Simulation summary

Compound  System  Method  Minimum adsorbate–surface C–Ru distance [Å]
C adatom on the Ru(0001) surface with an initial CO areal density of 9.8 nm⁻²  1.02 nm² cell  rev-vdW-DF2  1.91